Q: What does vdW-DF-cx give for AuCr₂FeTe₆ (R3)?
A: The density of states within about 0.4 eV of the Fermi level is 0.716 states/eV per atom, the spin polarisation near the Fermi level is -20.32 % and the largest spin moment on one atom is 3.315 μB.

Task: estimate the DFT (LDA) result for the (100) surface of HfWO4 (Cmmm) (13.5 Å film) (remark: doubtful: it includes the strain energy of another functional's geometry).
Answer: surface energy 1.25 J/m²

Task: estimate the DFT-PBEsol result for BGa₃P₄ (P-43m).
Answer: Vickers hardness (empirical estimate) 9.776 GPa, longitudinal speed of sound in a polycrystal 6.781 km/s, transverse speed of sound in a polycrystal 4.003 km/s and elastic Debye temperature 507.0 K

Q: What does PBEsol+D3 give for a neutral vacant silicon site in willemite-II N₄Si₃ (28-atom cell)?
A: The net spin moment of the cell is 4 μB and the largest spin moment on one atom is 0.610 μB.

Task: estimate the DFT (LDA) result for a lead-for-indium substitution (site 1 of 5) in AlAs₆In₅ (P3m1) (1 in 15) (remark: doubtful).
Answer: net spin moment of the cell 0.268 μB and largest spin moment on one atom 0.028 μB

Task: estimate the DFT-PBEsol result for M'-O₄TaY (010) (P2/c) (16.6 Å film).
Answer: electron affinity 3.57 eV

Task: estimate the optB88-vdW result for As₃GaIn₂ (11-20) (P3m1) (6.3 Å film).
Answer: electron affinity 4.61 eV

Task: estimate the DFT (LDA) result for Ge₂SSe₂Sn₂Te (Pm).
Answer: formation energy -0.28 eV per atom